At the DFT-r2SCAN level, Cs2O13P4Ti (space group P-1, no. 2) shows a r2SCAN band gap before spin-orbit correction of 3.26 eV.
At the DFT-r2SCAN level, As4Br16Ga4Hg11 (space group C2/m, no. 12) shows a r2SCAN band gap before spin-orbit correction of 1.57 eV.
At the DFT-r2SCAN level, BiLaOTe2 (space group P4/nmm, no. 129) shows a r2SCAN band gap before spin-orbit correction of 0.68 eV.
According to DFT-r2SCAN, AtFr2O6Rb3 (space group C2/m, no. 12) has a r2SCAN band gap before spin-orbit correction of 1.45 eV.